Relaxed structures from a DFT study of these cases:
- H2 adsorbed on a full inhibitor layer of N,N-dimethylaniline (bound by PhNMe2 → C8H10N* + ½ H2; 2.0 per nm²) on bare W(110)
- the reaction C8H10N* + H2 → PhNMe2 + H* at a full inhibitor layer of N,N-dimethylaniline (bound by PhNMe2 → C8H10N* + ½ H2; 2.0 per nm²) on bare W(110)

They can include metastable forms and reference structures, such as a clean host or a free molecule. Learned potentials proposed many of the starting structures, and made any amorphous part.

A slab (C24H30N3W84), relaxed in r2SCAN+rVV10 with the first 42 atoms held:
141
Lattice="12.9382 0 0 -5.9863 11.47 0 0 0 27.5" pbc="T T F"
W 3.862 0.273 6
W 11.586 0.819 6
W 6.373 1.365 6
W 1.159 1.912 6
W 8.883 2.458 6
W 3.669 3.004 6
W -1.545 3.55 6
W 6.179 4.096 6
W 0.965 4.643 6
W 8.69 5.189 6
W 3.476 5.735 6
W -1.738 6.281 6
W 5.986 6.827 6
W 0.772 7.374 6
W 8.497 7.92 6
W 3.283 8.466 6
W -1.931 9.012 6
W 5.793 9.558 6
W 0.579 10.104 6
W -4.635 10.651 6
W 3.09 11.197 6
W 0 0 8.235
W 7.724 0.546 8.235
W 2.51 1.092 8.235
W 10.235 1.639 8.235
W 5.021 2.185 8.235
W -0.193 2.731 8.235
W 7.531 3.277 8.235
W 2.317 3.823 8.235
W 10.042 4.37 8.235
W 4.828 4.916 8.235
W -0.386 5.462 8.235
W 7.338 6.008 8.235
W 2.124 6.554 8.235
W -3.09 7.101 8.235
W 4.635 7.647 8.235
W -0.579 8.193 8.235
W 7.145 8.739 8.235
W 1.931 9.285 8.235
W -3.283 9.832 8.235
W 4.441 10.378 8.235
W -0.772 10.924 8.235
W 6.195 4.104 10.449
W 8.69 5.203 10.444
W 3.842 0.267 10.459
W 11.591 0.811 10.494
W 6.355 1.35 10.454
W 1.142 1.89 10.478
W 8.876 2.469 10.45
W 3.655 3 10.482
W -1.554 3.54 10.473
W 0.965 4.641 10.482
W 3.478 5.744 10.469
W -1.729 6.294 10.484
W 5.982 6.81 10.475
W 0.789 7.366 10.469
W 8.499 7.93 10.486
W 3.276 8.468 10.486
W -1.914 9.025 10.476
W 5.789 9.551 10.476
W 0.582 10.078 10.472
W -4.641 10.661 10.471
W 3.083 11.208 10.465
W 7.727 0.518 12.616
W 5.085 2.183 12.613
W 7.538 3.261 12.557
W 2.347 3.784 12.627
W 10.03 4.389 12.642
W -0.419 5.469 12.632
W -3.101 7.108 12.618
W 7.173 8.734 12.615
W 1.849 9.289 12.637
W 2.512 1.077 12.741
W 10.173 1.677 12.683
W -0.182 2.748 12.692
W 4.834 4.858 12.696
W 7.348 5.982 12.696
W 2.148 6.501 12.735
W 4.607 7.667 12.729
W -3.276 9.822 12.744
W -0.754 10.965 12.682
W 6.885 11.467 12.735
W -0.623 8.155 12.75
W 4.396 10.35 12.759
C -1.361 4.321 14.427
C 7.691 7.296 14.512
C 9.49 0.498 14.607
C 4.488 0.884 14.559
C 3.365 4.85 14.626
C 0.709 8.678 14.643
C 11.536 1.839 14.714
C 5.508 6.092 14.706
C -1.443 9.899 14.718
C 12.368 0.637 14.846
H 5.051 1.804 14.828
N -0.665 3.073 14.829
H 10.527 4.349 14.819
N 6.953 6.074 14.85
C 3.366 7.302 14.814
H 7.206 8.243 14.836
C 5.69 10.833 14.845
C -3.589 11.113 14.845
H 8.418 0.464 14.883
C 3.046 0.937 14.868
C 10.115 1.79 14.885
H 2.862 3.918 14.935
C 4.813 4.831 14.869
C 2.588 6.078 14.869
C 4.816 7.365 14.881
N -0.731 8.65 14.889
C -2.897 9.838 14.893
C 4.237 10.706 14.879
C -0.722 11.143 14.855
H -0.861 5.148 14.957
H 8.665 7.257 15.009
H 1.192 9.601 15.004
H 1.107 7.826 15.17
H 2.908 8.192 15.216
H 6.232 10.019 15.313
H -4.575 11.046 15.268
H 9.54 2.578 15.351
H 5.262 4.003 15.397
H 0.195 11.218 15.426
H 5.25 8.115 15.539
H 0.24 0.72 15.561
H 2.703 1.677 15.585
H 1.788 6.022 15.607
H -3.32 9.101 15.568
H 3.806 9.992 15.576
H 7.231 4.215 15.788
H 0.782 4.14 15.872
C 7.512 5.259 15.927
H 8.599 5.323 15.865
H -2.163 7.46 15.872
C 0.175 3.248 16.017
C -1.147 7.821 16.025
H 0.841 2.401 16.144
H -0.487 6.957 16.075
H -0.451 3.361 16.91
H 7.167 5.618 16.904
H -1.082 8.389 16.959

A slab (C24H32N3W84), relaxed in r2SCAN+rVV10 with the first 42 atoms held:
143
Lattice="12.9382 0 0 -5.9863 11.47 0 0 0 27.5" pbc="T T F"
W 3.862 0.273 6
W 11.586 0.819 6
W 6.373 1.365 6
W 1.159 1.912 6
W 8.883 2.458 6
W 3.669 3.004 6
W -1.545 3.55 6
W 6.179 4.096 6
W 0.965 4.643 6
W 8.69 5.189 6
W 3.476 5.735 6
W -1.738 6.281 6
W 5.986 6.827 6
W 0.772 7.374 6
W 8.497 7.92 6
W 3.283 8.466 6
W -1.931 9.012 6
W 5.793 9.558 6
W 0.579 10.104 6
W -4.635 10.651 6
W 3.09 11.197 6
W 0 0 8.235
W 7.724 0.546 8.235
W 2.51 1.092 8.235
W 10.235 1.639 8.235
W 5.021 2.185 8.235
W -0.193 2.731 8.235
W 7.531 3.277 8.235
W 2.317 3.823 8.235
W 10.042 4.37 8.235
W 4.828 4.916 8.235
W -0.386 5.462 8.235
W 7.338 6.008 8.235
W 2.124 6.554 8.235
W -3.09 7.101 8.235
W 4.635 7.647 8.235
W -0.579 8.193 8.235
W 7.145 8.739 8.235
W 1.931 9.285 8.235
W -3.283 9.832 8.235
W 4.441 10.378 8.235
W -0.772 10.924 8.235
W 6.194 4.107 10.45
W 8.684 5.203 10.441
W 3.845 0.266 10.457
W 11.594 0.809 10.489
W 6.357 1.351 10.455
W 1.148 1.888 10.471
W 8.877 2.476 10.451
W 3.658 3.001 10.483
W -1.551 3.54 10.478
W 0.967 4.639 10.482
W 3.477 5.745 10.469
W -1.732 6.29 10.488
W 5.978 6.812 10.476
W 0.787 7.364 10.473
W 8.499 7.929 10.484
W 3.273 8.469 10.489
W -1.913 9.025 10.475
W 5.789 9.551 10.472
W 0.583 10.079 10.475
W -4.638 10.659 10.467
W 3.084 11.208 10.466
W 7.727 0.521 12.616
W 5.085 2.19 12.614
W 7.54 3.272 12.557
W 2.341 3.786 12.624
W -0.426 5.485 12.638
W -3.104 7.109 12.612
W 7.169 8.739 12.612
W 1.846 9.295 12.644
W 2.517 1.076 12.737
W 10.177 1.688 12.669
W -0.182 2.738 12.672
W 10.047 4.388 12.671
W 4.831 4.863 12.699
W 7.345 5.987 12.697
W 2.142 6.502 12.744
W 4.603 7.677 12.727
W -3.279 9.824 12.742
W -0.756 10.969 12.683
W 6.886 11.465 12.721
W -0.623 8.169 12.757
W 4.399 10.362 12.763
C -1.471 4.399 14.497
C 7.68 7.312 14.509
C 9.486 0.536 14.6
C 4.461 0.893 14.559
C 3.347 4.882 14.627
C 11.514 1.909 14.702
H -0.739 5.222 14.722
C 5.496 6.114 14.708
C 0.695 8.7 14.656
C -1.465 9.906 14.724
C 12.365 0.717 14.823
H 5.021 1.814 14.829
N -0.713 3.159 14.814
C 3.36 7.333 14.82
H 7.198 8.263 14.828
C 5.704 10.9 14.829
C -3.615 11.119 14.838
H 8.414 0.488 14.875
C 3.02 0.943 14.868
C 10.097 1.836 14.875
H 2.836 3.953 14.936
C 4.796 4.854 14.869
C 2.578 6.113 14.878
N 6.94 6.095 14.851
C 4.808 7.389 14.882
N -0.747 8.66 14.894
C -2.919 9.843 14.892
C 4.251 10.754 14.877
C -0.749 11.152 14.856
H 8.653 7.273 15.008
H 1.167 9.625 15.024
H -2.252 4.601 15.25
H 1.096 7.848 15.18
H 2.907 8.229 15.217
H 9.515 2.632 15.32
H 6.257 10.101 15.313
H -4.603 11.052 15.257
H 5.237 4.03 15.411
H 0.166 11.227 15.429
H 0.246 0.808 15.526
H 5.251 8.143 15.528
H 2.669 1.685 15.578
H 1.777 6.059 15.615
H -3.344 9.106 15.566
H 3.838 10.045 15.591
H 7.204 4.242 15.797
H 0.723 4.229 15.871
C 7.501 5.281 15.927
H 8.587 5.33 15.851
H -2.184 7.469 15.868
C 0.131 3.324 16.003
C -1.164 7.82 16.021
H 0.811 2.487 16.12
H -0.512 6.95 16.058
H 7.01 1.96 16.33
H -0.494 3.417 16.899
H 7.171 5.65 16.905
H -1.093 8.378 16.962
H 7.012 1.931 17.075

A slab (C24H32N3W84), relaxed in r2SCAN+rVV10 with the first 42 atoms held:
143
Lattice="12.9382 0 0 -5.9863 11.47 0 0 0 27.5" pbc="T T F"
W 3.862 0.273 6
W 11.586 0.819 6
W 6.373 1.365 6
W 1.159 1.912 6
W 8.883 2.458 6
W 3.669 3.004 6
W -1.545 3.55 6
W 6.179 4.096 6
W 0.965 4.643 6
W 8.69 5.189 6
W 3.476 5.735 6
W -1.738 6.281 6
W 5.986 6.827 6
W 0.772 7.374 6
W 8.497 7.92 6
W 3.283 8.466 6
W -1.931 9.012 6
W 5.793 9.558 6
W 0.579 10.104 6
W -4.635 10.651 6
W 3.09 11.197 6
W 0 0 8.235
W 7.724 0.546 8.235
W 2.51 1.092 8.235
W 10.235 1.639 8.235
W 5.021 2.185 8.235
W -0.193 2.731 8.235
W 7.531 3.277 8.235
W 2.317 3.823 8.235
W 10.042 4.37 8.235
W 4.828 4.916 8.235
W -0.386 5.462 8.235
W 7.338 6.008 8.235
W 2.124 6.554 8.235
W -3.09 7.101 8.235
W 4.635 7.647 8.235
W -0.579 8.193 8.235
W 7.145 8.739 8.235
W 1.931 9.285 8.235
W -3.283 9.832 8.235
W 4.441 10.378 8.235
W -0.772 10.924 8.235
W 8.877 2.476 10.45
W 6.194 4.107 10.449
W 8.685 5.204 10.441
W 3.845 0.266 10.458
W 11.594 0.808 10.489
W 6.357 1.351 10.454
W 1.148 1.888 10.471
W 3.658 3.001 10.483
W -1.551 3.54 10.477
W 0.967 4.639 10.482
W 3.476 5.745 10.468
W -1.732 6.29 10.488
W 5.978 6.812 10.476
W 0.787 7.365 10.473
W 8.499 7.929 10.485
W 3.273 8.469 10.489
W -1.913 9.025 10.476
W 5.789 9.55 10.473
W 0.583 10.079 10.474
W -4.638 10.659 10.468
W 3.084 11.208 10.466
W 7.727 0.521 12.615
W 5.085 2.19 12.612
W 7.54 3.272 12.555
W 2.34 3.786 12.623
W -0.427 5.485 12.638
W -3.104 7.11 12.613
W 7.17 8.738 12.614
W 1.847 9.294 12.644
W 2.517 1.077 12.737
W 10.177 1.687 12.666
W -0.182 2.739 12.671
W 10.046 4.389 12.67
W 4.83 4.862 12.696
W 7.345 5.986 12.697
W 2.142 6.502 12.744
W 4.604 7.676 12.728
W -3.279 9.825 12.744
W -0.755 10.969 12.683
W 6.885 11.465 12.724
W -0.624 8.168 12.757
W 4.399 10.361 12.764
C -1.471 4.399 14.497
C 7.683 7.301 14.513
C 9.48 0.542 14.599
C 4.468 0.895 14.558
C 3.344 4.88 14.624
C 11.513 1.91 14.703
H -0.739 5.222 14.725
C 5.496 6.108 14.708
C 0.697 8.7 14.655
C -1.461 9.908 14.725
C 12.361 0.716 14.825
H 5.032 1.815 14.828
N -0.713 3.159 14.812
C 3.362 7.331 14.821
H 7.201 8.252 14.834
C 5.696 10.901 14.831
C -3.609 11.124 14.84
H 8.407 0.501 14.873
C 3.027 0.947 14.867
C 10.095 1.84 14.873
H 2.833 3.952 14.931
C 4.793 4.849 14.866
C 2.577 6.112 14.878
N 6.94 6.084 14.851
C 4.81 7.384 14.883
N -0.745 8.661 14.894
C -2.915 9.847 14.894
C 4.242 10.758 14.877
C -0.742 11.153 14.856
H 8.655 7.26 15.013
H 1.17 9.625 15.022
H 1.098 7.848 15.18
H 2.91 8.227 15.218
H 9.51 2.645 15.296
H -2.251 4.6 15.251
H 6.246 10.1 15.315
H -4.598 11.059 15.261
H 5.232 4.023 15.406
H 0.173 11.231 15.428
H 0.24 0.804 15.531
H 5.254 8.137 15.53
H 2.681 1.689 15.581
H 1.777 6.058 15.614
H -3.34 9.111 15.569
H 3.826 10.053 15.593
H 7.207 4.22 15.783
H 8.585 5.312 15.849
H 0.726 4.227 15.868
C 7.499 5.261 15.922
H -2.182 7.474 15.87
C 0.134 3.322 15.999
C -1.161 7.822 16.022
H 0.816 2.485 16.113
H -0.511 6.95 16.057
H -0.489 3.413 16.897
H 7.167 5.621 16.903
H -1.088 8.38 16.963
H 9.424 3.066 17.724
H 9.299 3.607 18.218

A slab (C24H30N3W84), relaxed in r2SCAN+rVV10 with the first 42 atoms held:
141
Lattice="12.9382 0 0 -5.9863 11.47 0 0 0 27.5" pbc="T T F"
W 3.862 0.273 6
W 11.586 0.819 6
W 6.373 1.365 6
W 1.159 1.912 6
W 8.883 2.458 6
W 3.669 3.004 6
W -1.545 3.55 6
W 6.179 4.096 6
W 0.965 4.643 6
W 8.69 5.189 6
W 3.476 5.735 6
W -1.738 6.281 6
W 5.986 6.827 6
W 0.772 7.374 6
W 8.497 7.92 6
W 3.283 8.466 6
W -1.931 9.012 6
W 5.793 9.558 6
W 0.579 10.104 6
W -4.635 10.651 6
W 3.09 11.197 6
W 0 0 8.235
W 7.724 0.546 8.235
W 2.51 1.092 8.235
W 10.235 1.639 8.235
W 5.021 2.185 8.235
W -0.193 2.731 8.235
W 7.531 3.277 8.235
W 2.317 3.823 8.235
W 10.042 4.37 8.235
W 4.828 4.916 8.235
W -0.386 5.462 8.235
W 7.338 6.008 8.235
W 2.124 6.554 8.235
W -3.09 7.101 8.235
W 4.635 7.647 8.235
W -0.579 8.193 8.235
W 7.145 8.739 8.235
W 1.931 9.285 8.235
W -3.283 9.832 8.235
W 4.441 10.378 8.235
W -0.772 10.924 8.235
W 6.194 4.107 10.449
W 8.684 5.204 10.44
W 3.845 0.267 10.458
W 11.594 0.808 10.489
W 6.357 1.351 10.454
W 1.148 1.887 10.471
W 8.877 2.476 10.45
W 3.658 3.001 10.483
W -1.551 3.54 10.477
W 0.967 4.639 10.482
W 3.476 5.745 10.468
W -1.732 6.29 10.488
W 5.978 6.812 10.476
W 0.786 7.365 10.473
W 8.499 7.929 10.485
W 3.273 8.469 10.489
W -1.913 9.025 10.475
W 5.789 9.55 10.473
W 0.583 10.079 10.474
W -4.638 10.659 10.468
W 3.084 11.208 10.466
W 7.727 0.521 12.615
W 5.085 2.19 12.613
W 7.54 3.272 12.555
W 2.34 3.786 12.623
W -0.426 5.486 12.637
W -3.103 7.109 12.611
W 7.169 8.738 12.615
W 1.847 9.294 12.643
W 2.517 1.076 12.737
W 10.178 1.688 12.667
W -0.182 2.738 12.67
W 10.048 4.388 12.672
W 4.83 4.862 12.696
W 7.345 5.986 12.697
W 2.142 6.502 12.744
W 4.603 7.676 12.728
W -3.279 9.825 12.744
W -0.755 10.969 12.683
W 6.885 11.464 12.723
W -0.623 8.169 12.757
W 4.398 10.362 12.765
C -1.472 4.4 14.497
C 7.681 7.302 14.515
C 9.483 0.54 14.598
C 4.468 0.895 14.558
C 3.343 4.88 14.624
C 11.514 1.91 14.701
H -0.733 5.222 14.714
C 5.494 6.108 14.708
C 0.697 8.699 14.655
C -1.461 9.908 14.725
C 12.363 0.716 14.825
H 5.032 1.814 14.829
N -0.714 3.159 14.813
C 3.361 7.331 14.821
H 7.198 8.251 14.837
C 5.699 10.901 14.832
C -3.609 11.123 14.84
H 8.41 0.497 14.872
C 3.027 0.947 14.868
C 10.096 1.84 14.872
H 2.831 3.952 14.932
C 4.791 4.849 14.866
C 2.576 6.112 14.878
N 6.939 6.083 14.851
C 4.809 7.384 14.883
N -0.745 8.66 14.894
C -2.915 9.847 14.894
C 4.245 10.757 14.878
C -0.742 11.152 14.856
H 8.653 7.26 15.014
H 1.17 9.624 15.022
H 1.097 7.847 15.18
H 2.909 8.227 15.218
H 9.515 2.637 15.315
H -2.241 4.608 15.261
H 6.249 10.101 15.316
H -4.598 11.059 15.261
H 5.23 4.023 15.407
H 0.173 11.23 15.428
H 0.243 0.806 15.529
H 5.253 8.136 15.53
H 2.68 1.689 15.581
H 1.774 6.058 15.613
H -3.34 9.11 15.568
H 3.829 10.052 15.595
H 7.201 4.221 15.785
H 8.583 5.31 15.849
H 0.722 4.228 15.872
C 7.497 5.26 15.924
H -2.182 7.471 15.868
C 0.13 3.323 16.002
C -1.162 7.82 16.021
H 0.811 2.486 16.119
H -0.512 6.949 16.055
H -0.495 3.415 16.898
H 7.165 5.622 16.903
H -1.089 8.377 16.962

A slab (C24H30N3W84), relaxed in r2SCAN+rVV10 with the first 42 atoms held:
141
Lattice="12.9382 0 0 -5.9863 11.47 0 0 0 27.5" pbc="T T F"
W 3.862 0.273 6
W 11.586 0.819 6
W 6.373 1.365 6
W 1.159 1.912 6
W 8.883 2.458 6
W 3.669 3.004 6
W -1.545 3.55 6
W 6.179 4.096 6
W 0.965 4.643 6
W 8.69 5.189 6
W 3.476 5.735 6
W -1.738 6.281 6
W 5.986 6.827 6
W 0.772 7.374 6
W 8.497 7.92 6
W 3.283 8.466 6
W -1.931 9.012 6
W 5.793 9.558 6
W 0.579 10.104 6
W -4.635 10.651 6
W 3.09 11.197 6
W 0 0 8.235
W 7.724 0.546 8.235
W 2.51 1.092 8.235
W 10.235 1.639 8.235
W 5.021 2.185 8.235
W -0.193 2.731 8.235
W 7.531 3.277 8.235
W 2.317 3.823 8.235
W 10.042 4.37 8.235
W 4.828 4.916 8.235
W -0.386 5.462 8.235
W 7.338 6.008 8.235
W 2.124 6.554 8.235
W -3.09 7.101 8.235
W 4.635 7.647 8.235
W -0.579 8.193 8.235
W 7.145 8.739 8.235
W 1.931 9.285 8.235
W -3.283 9.832 8.235
W 4.441 10.378 8.235
W -0.772 10.924 8.235
W 6.194 4.107 10.449
W 8.684 5.204 10.44
W 3.845 0.267 10.458
W 11.594 0.808 10.488
W 6.357 1.351 10.454
W 1.149 1.887 10.471
W 8.877 2.476 10.45
W 3.658 3.001 10.483
W -1.55 3.54 10.477
W 0.967 4.639 10.482
W 3.476 5.746 10.468
W -1.732 6.29 10.487
W 5.978 6.813 10.476
W 0.786 7.364 10.473
W 8.499 7.929 10.485
W 3.273 8.469 10.489
W -1.913 9.025 10.476
W 5.789 9.55 10.473
W 0.583 10.079 10.474
W -4.638 10.659 10.467
W 3.084 11.208 10.465
W 7.727 0.521 12.615
W 5.086 2.189 12.613
W 7.541 3.271 12.554
W 2.341 3.786 12.624
W -0.426 5.485 12.637
W -3.104 7.11 12.612
W 7.17 8.738 12.615
W 1.848 9.295 12.642
W 2.518 1.076 12.736
W 10.178 1.687 12.667
W -0.181 2.738 12.671
W 10.049 4.388 12.672
W 4.831 4.862 12.697
W 7.345 5.986 12.696
W 2.143 6.502 12.744
W 4.604 7.675 12.728
W -3.279 9.825 12.745
W -0.755 10.969 12.683
W 6.886 11.464 12.721
W -0.623 8.168 12.757
W 4.399 10.362 12.765
C -1.474 4.403 14.499
C 7.684 7.302 14.513
C 9.484 0.542 14.6
C 4.474 0.894 14.559
C 3.348 4.877 14.626
C 11.515 1.912 14.701
H -0.73 5.224 14.706
C 5.498 6.107 14.708
C 0.698 8.693 14.654
C -1.458 9.907 14.725
C 12.364 0.719 14.823
H 5.037 1.813 14.829
N -0.713 3.162 14.812
N 6.943 6.083 14.85
C 3.364 7.329 14.821
H 7.202 8.251 14.836
C 5.702 10.903 14.83
C -3.606 11.124 14.84
H 8.412 0.498 14.875
C 3.032 0.947 14.867
C 10.097 1.841 14.874
H 2.837 3.949 14.935
C 4.796 4.847 14.867
C 2.58 6.109 14.877
C 4.812 7.382 14.883
N -0.744 8.659 14.895
C -2.912 9.848 14.894
C 4.248 10.759 14.878
C -0.738 11.151 14.856
H 8.657 7.26 15.012
H 1.175 9.617 15.018
H 1.097 7.84 15.178
H 2.911 8.224 15.218
H 9.517 2.64 15.314
H -2.229 4.617 15.275
H 6.253 10.104 15.315
H -4.594 11.061 15.261
H 5.236 4.022 15.406
H 0.179 11.226 15.426
H 0.246 0.809 15.526
H 5.255 8.135 15.53
H 2.687 1.689 15.581
H 1.779 6.055 15.612
H -3.338 9.113 15.569
H 3.834 10.053 15.595
H 7.207 4.22 15.78
H 8.589 5.309 15.843
H 0.718 4.234 15.874
C 7.503 5.259 15.92
H -2.183 7.476 15.873
C 0.133 3.324 16
C -1.161 7.821 16.023
H 0.82 2.491 16.107
H -0.514 6.947 16.057
H -0.49 3.404 16.899
H 7.173 5.62 16.901
H -1.084 8.378 16.964

A slab (C16H21N2W84), relaxed in r2SCAN+rVV10 with the first 42 atoms held:
123
Lattice="12.9382 0 0 -5.9863 11.47 0 0 0 27.5" pbc="T T F"
W 3.862 0.273 6
W 11.586 0.819 6
W 6.373 1.365 6
W 1.159 1.912 6
W 8.883 2.458 6
W 3.669 3.004 6
W -1.545 3.55 6
W 6.179 4.096 6
W 0.965 4.643 6
W 8.69 5.189 6
W 3.476 5.735 6
W -1.738 6.281 6
W 5.986 6.827 6
W 0.772 7.374 6
W 8.497 7.92 6
W 3.283 8.466 6
W -1.931 9.012 6
W 5.793 9.558 6
W 0.579 10.104 6
W -4.635 10.651 6
W 3.09 11.197 6
W 0 0 8.235
W 7.724 0.546 8.235
W 2.51 1.092 8.235
W 10.235 1.639 8.235
W 5.021 2.185 8.235
W -0.193 2.731 8.235
W 7.531 3.277 8.235
W 2.317 3.823 8.235
W 10.042 4.37 8.235
W 4.828 4.916 8.235
W -0.386 5.462 8.235
W 7.338 6.008 8.235
W 2.124 6.554 8.235
W -3.09 7.101 8.235
W 4.635 7.647 8.235
W -0.579 8.193 8.235
W 7.145 8.739 8.235
W 1.931 9.285 8.235
W -3.283 9.832 8.235
W 4.441 10.378 8.235
W -0.772 10.924 8.235
W 6.199 4.107 10.45
W 3.843 0.273 10.453
W 11.587 0.815 10.484
W 6.368 1.356 10.453
W 1.149 1.914 10.46
W 8.891 2.458 10.472
W 3.663 3.008 10.478
W -1.546 3.547 10.476
W 0.969 4.654 10.476
W 8.7 5.194 10.465
W 3.477 5.746 10.468
W -1.727 6.298 10.487
W 5.985 6.812 10.477
W 0.78 7.373 10.465
W 8.498 7.93 10.485
W 3.261 8.456 10.476
W -1.922 9.028 10.478
W 5.773 9.543 10.472
W 0.577 10.081 10.479
W -4.645 10.665 10.473
W 3.09 11.193 10.47
W 7.743 0.527 12.609
W 5.09 2.191 12.602
W -0.189 2.742 12.628
W 7.561 3.232 12.607
W 2.314 3.793 12.633
W -0.402 5.439 12.623
W -3.091 7.069 12.622
W 7.154 8.748 12.638
W 4.419 10.395 12.622
W 6.932 11.46 12.619
W 2.5 1.099 12.738
W 10.239 1.633 12.686
W 10.065 4.368 12.655
W 4.832 4.881 12.686
W 7.336 5.997 12.703
W 2.156 6.526 12.735
W 4.598 7.69 12.736
W 1.868 9.324 12.653
W -0.777 10.981 12.683
W -0.612 8.175 12.753
W -3.295 9.832 12.755
H 9.244 3.057 13.769
C 7.656 7.327 14.519
C 4.426 0.925 14.566
C 3.322 4.9 14.618
C 5.475 6.123 14.718
C 0.608 8.708 14.663
C -1.553 9.941 14.727
H 5 1.834 14.839
H 7.167 8.283 14.833
C -3.698 11.209 14.824
C 2.988 1.001 14.869
H 2.798 3.981 14.931
C 4.771 4.863 14.856
C 2.557 6.131 14.882
N 6.921 6.105 14.854
C 3.334 7.345 14.886
C 4.777 7.389 14.904
N -0.837 8.681 14.881
C -3.019 9.906 14.897
C -0.804 11.169 14.851
H 8.624 7.29 15.023
H 1.095 9.633 15.006
H 1.003 7.858 15.198
H -4.713 11.202 15.215
H 2.882 8.243 15.28
H 5.209 4.032 15.389
H 0.111 11.232 15.425
H 2.617 1.777 15.528
H 1.7 6.045 15.544
H 5.244 8.176 15.486
H -3.454 9.188 15.583
H 7.178 4.246 15.798
H 8.581 5.299 15.807
C 7.497 5.28 15.918
H -0.71 6.864 15.888
H -2.32 7.556 15.858
C -1.265 7.797 15.97
H 7.2 5.659 16.902
H -1.085 8.271 16.941

A slab (C16H21N2W84), relaxed in r2SCAN+rVV10 with the first 42 atoms held:
123
Lattice="12.9382 0 0 -5.9863 11.47 0 0 0 27.5" pbc="T T F"
W 3.862 0.273 6
W 11.586 0.819 6
W 6.373 1.366 6
W 1.159 1.912 6
W 8.883 2.458 6
W 3.669 3.004 6
W -1.545 3.55 6
W 6.18 4.096 6
W 0.966 4.643 6
W 8.69 5.189 6
W 3.476 5.735 6
W -1.738 6.281 6
W 5.986 6.827 6
W 0.772 7.374 6
W 8.497 7.92 6
W 3.283 8.466 6
W -1.931 9.012 6
W 5.793 9.558 6
W 0.579 10.104 6
W -4.635 10.651 6
W 3.09 11.197 6
W 0 0 8.235
W 7.724 0.546 8.235
W 2.51 1.092 8.235
W 10.235 1.639 8.235
W 5.021 2.185 8.235
W -0.193 2.731 8.235
W 7.531 3.277 8.235
W 2.317 3.823 8.235
W 10.042 4.37 8.235
W 4.828 4.916 8.235
W -0.386 5.462 8.235
W 7.338 6.008 8.235
W 2.124 6.554 8.235
W -3.09 7.1 8.235
W 4.635 7.647 8.235
W -0.579 8.193 8.235
W 7.145 8.739 8.235
W 1.931 9.285 8.235
W -3.283 9.832 8.235
W 4.442 10.378 8.235
W -0.772 10.924 8.235
W 6.201 4.109 10.448
W 3.843 0.273 10.453
W 11.589 0.815 10.484
W 6.368 1.357 10.455
W 1.15 1.915 10.46
W 8.892 2.456 10.468
W 3.664 3.009 10.477
W -1.544 3.544 10.476
W 0.967 4.654 10.475
W 8.699 5.192 10.465
W 3.477 5.747 10.468
W -1.729 6.299 10.486
W 5.985 6.812 10.477
W 0.778 7.375 10.463
W 8.495 7.929 10.486
W 3.259 8.457 10.474
W -1.923 9.028 10.476
W 5.773 9.542 10.471
W 0.576 10.083 10.479
W -4.647 10.662 10.474
W 3.086 11.194 10.47
W 7.754 0.54 12.617
W 5.095 2.2 12.601
W -0.185 2.753 12.643
W 7.578 3.245 12.591
W 2.308 3.791 12.633
W 10.058 4.361 12.642
W -0.404 5.438 12.623
W -3.091 7.071 12.621
W 7.149 8.741 12.642
W 4.408 10.374 12.616
W 6.929 11.44 12.632
W 2.512 1.101 12.731
W 10.24 1.637 12.683
W 4.829 4.88 12.686
W 7.334 5.99 12.711
W 2.147 6.524 12.73
W 4.594 7.686 12.737
W 1.865 9.326 12.653
W -3.296 9.83 12.747
W -0.775 10.98 12.68
W -0.613 8.182 12.753
H 11.948 1.408 13.746
C 7.64 7.324 14.53
C 4.428 0.927 14.566
C 3.313 4.89 14.615
C 5.464 6.115 14.724
C 0.605 8.706 14.664
C -1.554 9.943 14.726
H 5.002 1.835 14.84
H 7.147 8.277 14.847
C -3.696 11.213 14.825
C -0.804 11.17 14.849
C 2.99 1.004 14.866
H 2.789 3.97 14.926
C 4.761 4.857 14.859
C 2.544 6.119 14.874
N 6.908 6.098 14.859
C 3.321 7.337 14.869
C 4.766 7.383 14.9
N -0.841 8.683 14.881
C -3.019 9.911 14.894
H 8.607 7.29 15.036
H 1.093 9.63 15.009
H 0.997 7.854 15.198
H -4.71 11.206 15.216
H 2.868 8.234 15.265
H 5.2 4.024 15.387
H 0.113 11.232 15.423
H 2.617 1.784 15.52
H 1.694 6.034 15.545
H 5.226 8.164 15.496
H -3.456 9.19 15.577
H 7.172 4.235 15.795
H 8.568 5.296 15.817
H -2.326 7.551 15.848
C 7.484 5.27 15.923
H -0.712 6.869 15.895
C -1.273 7.799 15.969
H 7.179 5.644 16.907
H -1.105 8.277 16.941
